Calculated properties

According to PBEsol on HSE06+D3(BJ) geometries, the model's 29 Al atoms bonded to five O in the amorphous Al2O3 in a stack of amorphous Al2O3 on monolayer WSe2 (remark: atoms' shifts narrowly missed their lab check; one small model of the interface; the frozen core made Al's shifts 12% off in test molecules) has a mean initial-state Al 2p core-level shift (CLS), referenced to the average BE inside the a-Al2O3 of -0.02 eV, a minimum Al 2p binding-energy shift in the initial-state approximation, referenced to the mean line inside the amorphous Al2O3 layer of -0.81 eV and a max. initial-state Al 2p BE shift (vs. mean BE inside the a-Al2O3) of 0.66 eV. At the PBEsol on r2SCAN geometries level, the model's 34 Al atoms bonded to five O in the amorphous Al2O3 in a stack of amorphous Al2O3 sandwiched between W(110) electrodes with 6.2 additional O atoms/nm² (remark: atoms' shifts narrowly missed their lab check; one small model of the interface; the stack has a lower, rebuilt form; the shift's zero is unsure by a few tenths of an eV; the frozen core made Al's shifts 12% off in test molecules) shows an average initial-state Al 2p chemical shift referenced to the mean peak position in amorphous Al2O3 between 3 and 5.5 Å from the metal of 0.07 eV, a lowest initial-state Al 2p chemical shift referenced to the mean peak position in amorphous Al2O3 between 3 and 5.5 Å from the metal of -0.40 eV and a highest Al 2p binding energy shift without final-state screening, with zero at the mean line in amorphous Al2O3 at a distance of 3 to 5.5 Å from the metal of 0.92 eV. According to PBEsol on r2SCAN geometries, the model's 28 Al atoms bonded to four O in the amorphous Al2O3 in a stack of TiN(001)/a-Al2O3/TiN(001) (+5.2 O/nm²) (remark: atoms' shifts narrowly missed their lab check; one small model of the interface; the stack has a lower, rebuilt form; the shift's zero is unsure by a few tenths of an eV; the frozen core made Al's shifts 12% off in test molecules) has an average initial-state Al 2p chemical shift referenced to the mean peak position in amorphous Al2O3 between 3 and 5.5 Å from the metal of -0.06 eV, a lowest initial-state Al 2p chemical shift referenced to the mean peak position in amorphous Al2O3 between 3 and 5.5 Å from the metal of -0.75 eV and a highest Al 2p binding energy shift without final-state screening, with zero at the mean line in amorphous Al2O3 at a distance of 3 to 5.5 Å from the metal of 0.56 eV. According to PBEsol on HSE06 geometries, the model's 32 Al atoms bonded to five O in the amorphous Al2O3 in a stack of amorphous HfO2 film on amorphous Al2O3 (remark: atoms' shifts narrowly missed their lab check; one small model of the interface; the frozen core made Al's shifts 12% off in test molecules) has a mean initial-state Al 2p core-level shift (CLS), referenced to the average BE inside the a-Al2O3 of 0.11 eV, a minimum Al 2p binding-energy shift in the initial-state approximation, referenced to the mean line inside the amorphous Al2O3 layer of -0.44 eV and a max. initial-state Al 2p BE shift (vs. mean BE inside the a-Al2O3) of 0.76 eV. At the PBEsol on HSE06 geometries level, the model's 27 Al atoms bonded to four O in the amorphous Al2O3 in a stack of Al2O3 on As-terminated In0.5Ga0.5As(001) (remark: atoms' shifts narrowly missed their lab check; one small model of the interface; the alloy is an ordered stand-in; the frozen core made Al's shifts 12% off in test molecules) shows a mean initial-state Al 2p core-level shift (CLS), referenced to the average BE inside the a-Al2O3 of -0.04 eV, a minimum Al 2p binding-energy shift in the initial-state approximation, referenced to the mean line inside the amorphous Al2O3 layer of -0.68 eV and a max. initial-state Al 2p BE shift (vs. mean BE inside the a-Al2O3) of 0.74 eV. According to PBEsol on HSE06 geometries, the model's 20 Al atoms bonded to five O in the amorphous Al2O3 in a stack of orthorhombic Hf0.5Zr0.5O2(100) on amorphous Al2O3 (remark: atoms' shifts narrowly missed their lab check; one small model of the interface; the alloy is an ordered stand-in; the frozen core made Al's shifts 12% off in test molecules) has a mean initial-state Al 2p core-level shift (CLS), referenced to the average BE inside the a-Al2O3 of 0.07 eV, a minimum Al 2p binding-energy shift in the initial-state approximation, referenced to the mean line inside the amorphous Al2O3 layer of -0.27 eV and a max. initial-state Al 2p BE shift (vs. mean BE inside the a-Al2O3) of 0.62 eV. At the PBEsol on r2SCAN geometries level, the model's 4 Al atoms bonded to three O and two Ru in the amorphous Al2O3 in a stack of metal-insulator-metal structure with Ru(0001) electrodes and an amorphous Al2O3 dielectric (remark: atoms' shifts narrowly missed their lab check; one small model of the interface; the stack has a lower, rebuilt form; the shift's zero is unsure by a few tenths of an eV; the frozen core made Al's shifts 12% off in test molecules) shows an average initial-state Al 2p chemical shift referenced to the mean peak position in amorphous Al2O3 between 3 and 5.5 Å from the metal of 0.05 eV, a lowest initial-state Al 2p chemical shift referenced to the mean peak position in amorphous Al2O3 between 3 and 5.5 Å from the metal of -0.01 eV and a highest Al 2p binding energy shift without final-state screening, with zero at the mean line in amorphous Al2O3 at a distance of 3 to 5.5 Å from the metal of 0.09 eV. At the PBEsol on HSE06 geometries level, the model's 6 Al atoms bonded to four O and one N in the amorphous Al2O3 in a stack of Al2O3-covered Al0.25Ga0.75N(0001) (remark: atoms' shifts narrowly missed their lab check; one small model of the interface; the glass has partly ordered; the frozen core made Al's shifts 12% off in test molecules; includes this model's interface dipole) shows an avg. initial-state Al 2p CLS vs. mean BE in the Al0.25Ga0.75N interior of 0.79 eV, a lowest initial-state Al 2p BE shift with respect to the average line position in the Al0.25Ga0.75N interior of 0.56 eV and a highest initial-state contribution to the Al 2p XPS shift from the mean line inside the Al0.25Ga0.75N of 1.18 eV.